Rh (Fm-3m), bound vacancy–boron pair; PBEsol on rescaled r²SCAN geometries (remark: not checked against measurements); log10 of the vacancies per host atom needed to trap half of the B (100 °C): -12.0; log10 of the vacancies per host atom needed to trap half of the B (400 °C): -7.2; log10 of the vacancies per host atom needed to trap half of the B (800 °C): -5.0
Os (P6₃/mmc), freestanding 0.86-nm-thick (0001)-oriented thin film, 4 monolayers, 300 K, transport along [11-20]; PBEsol on rescaled r²SCAN geometries (remark: not checked against measurements); ballistic conductance per width: 16.4 G₀/nm; ballistic conductance per cross-sectional area: 1.48 ×10¹⁵ S/m²; ratio to the bulk's ballistic conductance per area: 1.25; ratio to the bulk's conductivity (at the same constant relaxation time): 1.11
wurtzite AlN, N on the Al site, charge -1, spin 1/2, about Cs symmetry, nucleus: Al with 4 N at 1.85 to 1.92 Å, 2.98 Å from the atom with the most spin, mean of 2 alike; DD-PBE0 on HSE06 geometries (remark: the isotropic part lacks core polarization); isotropic ²⁷Al hyperfine coupling a: -4.18 MHz; axial ²⁷Al hyperfine coupling b (A∥ = a + 2b): 0.67 MHz
BaIrGe3 (I4mm), r2SCAN structure; PBEsol; mean Fermi velocity: 6.20 ×10⁵ m/s
2H-MoS₂ (P6₃/mmc), As atom occupying a S lattice site, using elemental reference phases for the atomic chemical potentials; rev-vdW-DF2 with HSE06 band edges (remark: not checked against measurements); formation energy with Fermi level in mid gap: 1.27 eV; most stable charge with Fermi level in mid gap: -1 e
In₂O₃ with an amorphous structure, H atom (of a hydroxyl; nearest O at 0.996 and 1.80 Å; its O has In at 2.25 Å (which has 5 O), In at 2.30 Å (6 O), In at 2.35 Å (6 O)) at interstitial H (charge +1; as a hydroxyl; nearest metals In at 2.6 Å, In at 2.6 Å, In at 2.9 Å, In at 3.0 Å and In at 3.2 Å); r2SCAN (remark: such values missed their lab check, which had only other elements; a learned potential made the glass); quadrupole coupling C_Q of ²H: 0.207 MHz; field-gradient asymmetry η: 0.07
an O vacancy in amorphous In-Ga-Zn oxide (In:Ga:Zn = 2:1:2), 161-atom sample no. 2; HISS (remark: a learned potential made the glass; not checked against measurements); transition level below conduction band (+2/0, between each charge's most stable site): 0.17 eV
alpha-Al₂O₃ (R-3c), N interstitial, charge state -3, free-carrier scattering neglected, defect concentration 1 × 10²⁰ cm⁻³; r²SCAN + T-matrix and Boltzmann transport (remark: this method missed its lab check on dopants that give free carriers; the defect's scattering is probably a little low); lattice thermal conductivity at 300 K (perpendicular to c): 28.3 W/(m K); lattice thermal conductivity at 300 K (along c): 28.5 W/(m K)
amorphous phase of InGaZnO₄ (270 K/ps quench), In atom (bonded to 6 O; 3.61 Å from the defect) at interstitial H (charge -1; as H on metal; nearest metals In at 1.8 Å, In at 1.9 Å, In at 2.6 Å, Zn at 3.2 Å and In at 3.6 Å); r2SCAN (remark: not checked against measurements; a learned potential made the glass; usually not the lowest form at this charge; without the cell's charged background, about 0.2 eV higher per unit of positive charge; with the core hole its sign may differ); initial-state In 1s binding-energy shift (relative to its element's mean in the defect-free film): -0.31 eV; initial-state In 1s binding-energy shift (relative to the same atom without the defect): -0.12 eV
amorphous In-Ga oxide (In:Ga = 3:1), O atom (neighbours In at 2.06 Å (which has 6 O), In at 2.07 Å (6 O), In at 2.14 Å (4 O); 3.14 Å from the defect) at an O vacancy holding one H (charge 0; as H on metal; the missing O was bonded to 2 In and 1 Ga; nearest metals In at 2.0 Å, In at 2.1 Å, In at 3.4 Å, In at 3.5 Å and In at 3.7 Å); LAK on r²SCAN geometries (remark: a learned potential made the glass; this form is never the stable one in HSE06); net s spin on the atom (in its PAW sphere): 0.007 electrons; net p spin on the atom (in its PAW sphere): 0.081 electrons
SiH₃⁺ formation from gas-phase SiH₃O (e⁻ + SiH₃O → SiH₃⁺ + O + 2e⁻), parent molecule: siloxy radical; CCSD(T)//ωB97X-D3(BJ) (remark: not checked against measurements); thermochemical threshold energy at 0 K: 12.61 eV
unsupported 5-cation-layer (111) slab cleaved from ferroelectric o-HfO₂ (Pca21), polar along c, each face carrying 1 × 2 F in place of 1 O per 45 Å²; r²SCAN+rVV10 (remark: not checked against measurements); mean bond length of O bound to 3 cations (at the polarization's negative face): 2.12 Å; mean Bader charge of O bound to 3 cations (at the polarization's negative face): -1.32 e; mean bond length of O bound to 4 cations (at the polarization's negative face): 2.20 Å; mean Bader charge of O bound to 4 cations (at the polarization's negative face): -1.35 e
c-Si, C interstitial adjacent to Sn at a substitutional site, charge 0, atom: C with 3 Si at 1.74 to 1.79 Å, part of the defect; PBEsol ΔSCF on r²SCAN geometries (remark: such values missed their lab check; one k-point can split like atoms by about 0.3 eV); core-level C 1s binding-energy shift (relative to C on Si's site at charge 0): -2.36 eV
a-InGaO (In:Ga = 2:1), Ga atom (bonded to 4 O; 3.37 Å from the defect) at an O vacancy (charge 0; the missing O was bonded to 3 In and 1 Ga; nearest metals In at 1.7 Å, In at 2.0 Å, Ga at 2.2 Å, In at 2.7 Å and Ga at 3.3 Å); r2SCAN (remark: not checked against measurements; a learned potential made the glass; includes a lasting rearrangement of the glass; with the core hole its sign may differ); initial-state Ga 1s binding-energy shift (relative to its element's mean in the defect-free film): 0.36 eV; initial-state Ga 1s binding-energy shift (relative to the same atom without the defect): 0.22 eV
single helium atom on a pristine suspended single-layer 1H-MoS₂ membrane, at the top of the permeation barrier; r²SCAN+rVV10; net spin moment: 0.00 μB; size of the largest atomic moment that opposes the main one (in its PAW sphere): 0.60 μB; size of the largest atomic moment (in its PAW sphere): 0.60 μB
*CH₃CHCH → *CH₂CHCH + *H on t-WSi₂(112) (tetragonal phase, Si-terminated); r²SCAN+rVV10//rev-vdW-DF2 (remark: the same calculation in rev-vdW-DF2 missed its lab check); activation barrier from the adsorbed reactant: 0.66 eV
sinoite (Si₂N₂O), H interstitial adjacent to an O monovacancy, charge -2, spin 1/2, about C1 symmetry, nucleus: Si with 1 H at 1.56 Å, 3 N at 1.89 to 2.03 Å and 1 Si at 2.29 Å, with the most spin; HSE06; net spin on the atom (in its Voronoi cell): 0.313 electrons; net s spin on the atom (in its PAW sphere): 0.010 electrons; net p spin on the atom (in its PAW sphere): 0.070 electrons; net d spin on the atom (in its PAW sphere): 0.028 electrons
gas-phase ion-pair formation e⁻ + ZrCpH3 → ZrH3⁺ + Cp⁻ + e⁻; ωB97M-V//ωB97X-D3(BJ) (remark: not checked against measurements); thermochemical threshold energy at 0 K: 10.31 eV
[Pt(C₃H₄N₂)(OH)(H₂O)₂]⁺ cation in water, square planar, singlet, ligand bound by 1 ring N, protonated at ring N; ligand, in any protonation state: pyrazole; ωB97M-V/SMD//B3LYP-D4 with 12 explicit outer waters; total intrinsic atomic orbital charge on the outer waters: 0.25 e
Mg impurity at the Σ9 (221)[1-10] symmetric tilt grain boundary in body-centered cubic Mo, 0.89 nm² per solute atom; r2SCAN (remark: only its sign was checked against measurements); Rice-Wang change in the work of separation per solute atom (negative if embrittling) (solute at its most stable site on either fracture surface): -1.14 eV; change in the work of separation per area (solute at its most stable site on either fracture surface): -0.20 J/m²
L12 NbZn₃ (Pm-3m); RPBE (remark: not checked against measurements); electron-phonon coupling constant λ: 0.180; transport electron-phonon coupling constant λ_tr: 0.217; logarithmic average phonon energy ω_log: 17.5 meV
SrTiO₃ (perovskite, 8 f.u. cell, 4 Ca in place of Sr), one quasi-random cell, (110) film clamped to the lattice of SrRuO3, space group P1, pseudocubic axes a ≤ b; PBEsol (remark: not checked against measurements; the perovskite cell's tilts and polarity may come from its cation order; functionals give different space groups; for one orientation of the dopants); mean bond angle at the anions that join octahedra: 160.4 degrees; largest deviation of a cell angle from 90°: 0.8 degrees
gas-phase reaction Rh(EtCp)(cod) → Rh(CH3)(cod) + cyclo[C(CH2)CHCHCHCH], cod: 1,5-cyclooctadiene; PBE0-D3(BJ) (remark: a bond opens before this saddle, over an unknown barrier); magnitude of the transition state's imaginary frequency: 369 cm-1; C-C distance in the transition state (breaking bond): 2.01 Å; Rh-C distance in the transition state (breaking bond): 2.928 Å; Rh-C distance in the transition state (forming bond): 2.264 Å
an isolated pair of neutral O and Ir atoms, lowest electronic state found, head-on collision, by centre-of-mass energy; scalar-relativistic Hartree-Fock (remark: not checked against measurements); distance of closest approach (at 300 eV): 0.684 Å; distance of closest approach (at 1000 eV): 0.4862 Å; distance of closest approach (at 3000 eV): 0.3298 Å